Calculations on tetragonal rubidium indium iodide (Rb$_{4}$InI$_{5}$) (space group I4) with r2SCAN+rVV10 yield a quadrupole coupling size (In) of 33.0 MHz and a highest NQR line (In) of 5.50 MHz.
With r2SCAN, we obtain for tetragonal strontium magnesium tungstate a quadrupole coupling size (Mg) of 0.412 MHz, a highest NQR line (Mg) of 0.124 MHz, a field gradient Vzz (W) of 1.81 ×10²¹ V/m² and a field gradient's asymmetry (W) of 0.00.
Calculations on tetragonal copper nickel telluride (CuNiTe$_{2}$) (space group P-4m2) with r2SCAN+rVV10 yield a quadrupole coupling size (Ni) of 11.2 MHz, a highest NQR line (Ni) of 5.58 MHz, a field gradient Vzz (Te) of -12.3 ×10²¹ V/m² and a field gradient's asymmetry (Te) of 0.10.
Calculations on tetragonal Sb$_{2}$O$_{2}$Se (space group I4/mmm) with r2SCAN yield a quadrupole coupling size (O) of 0.218 MHz, a highest NQR line (O) of 0.065 MHz, a field gradient Vzz (Se) of 1.60 ×10²¹ V/m² and a field gradient's asymmetry (Se) of 0.00.
With r2SCAN+rVV10, we obtain for monoclinic Ba$_{8}$GeN$_{2}$ (space group C2/m) a quadrupole coupling size (N) of 0.269 MHz and a highest NQR line (N) of 0.240 MHz.
With r2SCAN, we obtain for Mg2Ni2RhZn5 (space group P4/mbm) a quadrupole coupling size (Ni) of 5.09 MHz, a highest NQR line (Ni) of 2.60 MHz, a field gradient Vzz (Rh) of 1.28 ×10²¹ V/m² and a field gradient's asymmetry (Rh) of 0.00.
Calculations on trigonal zinc chromium plutonium oxide (ZnCrPuO$_{6}$) (space group P-31c) with r2SCAN+U yield a quadrupole coupling size (Cr) of 0.187 MHz, a highest NQR line (Cr) of 0.094 MHz, a field gradient Vzz (O) of -5.86 ×10²¹ V/m², a field gradient's asymmetry (O) of 0.40, a quadrupole coupling size (O) of 3.63 MHz and a highest NQR line (O) of 1.06 MHz.
Calculations on monoclinic GdSbI$_{6}$ (space group C2) with r2SCAN+rVV10 yield a quadrupole coupling size (Sb) of 16.7 MHz and a highest NQR line (Sb) of 4.89 MHz.
With r2SCAN, we obtain for BaGdF5 (space group C2/c) a quadrupole coupling size (Gd) of 307 MHz and a highest NQR line (Gd) of 165 MHz.
Calculations on Zr2Ti3Ru (space group R-3m) with r2SCAN yield a quadrupole coupling size (Ti) of 12.9 MHz, a highest NQR line (Ti) of 2.53 MHz, a field gradient Vzz (Ru) of 15.3 ×10²¹ V/m², a field gradient's asymmetry (Ru) of 0.00, a quadrupole coupling size (Ru) of 171 MHz and a highest NQR line (Ru) of 51.2 MHz.
Calculations on tetragonal intermetallic CaSc$_{2}$In$_{9}$ (space group P4/mmm) with r2SCAN yield a quadrupole coupling size (Sc) of 2.58 MHz and a highest NQR line (Sc) of 0.553 MHz.
With r2SCAN, we obtain for BaMg2Ag2In2 (space group R-3m) a quadrupole coupling size (Mg) of 2.20 MHz, a highest NQR line (Mg) of 0.661 MHz, a field gradient Vzz (Ag) of 2.87 ×10²¹ V/m², a field gradient's asymmetry (Ag) of 0.00, a field gradient Vzz (In) of -5.91 ×10²¹ V/m² and a field gradient's asymmetry (In) of 0.00.
Calculations on tetragonal intermetallic Pt$_{6}$GaAl (space group P4/mmm) with r2SCAN yield a quadrupole coupling size (Al) of 0.497 MHz and a highest NQR line (Al) of 0.149 MHz.
Calculations on monoclinic C$_{6}$H$_{8}$CuIN$_{2}$ (space group P2$_{1}$/c) with r2SCAN+rVV10 yield a quadrupole coupling size (I) of 440 MHz and a highest NQR line (I) of 128 MHz.
With r2SCAN, we obtain for trigonal RbInMo$_{2}$O$_{8}$ (rubidium indium molybdate) (space group P-3m1) a quadrupole coupling size (In) of 39.8 MHz, a highest NQR line (In) of 6.63 MHz, a field gradient Vzz (Mo) of 1.64 ×10²¹ V/m², a field gradient's asymmetry (Mo) of 0.00, a quadrupole coupling size (Mo) of 0.874 MHz and a highest NQR line (Mo) of 0.262 MHz.
With r2SCAN, we obtain for monoclinic zinc zirconium niobium oxide (ZnZrNb$_{2}$O$_{8}$) (space group P2) a quadrupole coupling size (Zr) of 24.4 MHz and a highest NQR line (Zr) of 7.22 MHz.
Calculations on tetragonal intermetallic Ca$_{2}$Ni$_{4}$AlSn$_{3}$ (space group P-4m2) with r2SCAN yield a quadrupole coupling size (Al) of 2.75 MHz and a highest NQR line (Al) of 0.825 MHz.
With r2SCAN, we obtain for rhombohedral sodium chromium tantalum selenide (Na$_{3}$Cr$_{3}$TaSe$_{8}$) (space group R-3m) a quadrupole coupling size (Cr) of 7.92 MHz and a highest NQR line (Cr) of 3.97 MHz.
Calculations on orthorhombic NaLi$_{2}$I$_{2}$Br (space group Cmc2$_{1}$) with r2SCAN+rVV10 yield a quadrupole coupling size (Li) of 0.027 MHz, a highest NQR line (Li) of 0.013 MHz, a field gradient Vzz (I) of -3.04 ×10²¹ V/m², a field gradient's asymmetry (I) of 0.06, a quadrupole coupling size (I) of 50.6 MHz and a highest NQR line (I) of 15.2 MHz.
Calculations on monoclinic intermetallic NbNi$_{2}$Pt$_{8}$ (space group C2/m) with r2SCAN yield a quadrupole coupling size (Ni) of 16.0 MHz and a highest NQR line (Ni) of 8.36 MHz.
With r2SCAN, we obtain for rhombohedral RbCmO$_{2}$ (space group R-3m) a quadrupole coupling size (O) of 0.064 MHz and a highest NQR line (O) of 0.019 MHz.
With r2SCAN+U, we obtain for orthorhombic copper chromium plutonium oxide (CuCr$_{2}$PuO$_{8}$) (space group Cmmm) a quadrupole coupling size (Cr) of 15.8 MHz and a highest NQR line (Cr) of 8.71 MHz.
Calculations on tetragonal intermetallic Sc$_{2}$AuZn (space group P4/mmm) with r2SCAN yield a quadrupole coupling size (Zn) of 7.48 MHz and a highest NQR line (Zn) of 2.24 MHz.
With r2SCAN, we obtain for Ca2PdZn6 (space group P-3m1) a quadrupole coupling size (Pd) of 5.23 MHz, a highest NQR line (Pd) of 1.57 MHz, a field gradient Vzz (Zn) of -2.23 ×10²¹ V/m², a field gradient's asymmetry (Zn) of 0.88, a quadrupole coupling size (Zn) of 6.59 MHz and a highest NQR line (Zn) of 1.78 MHz.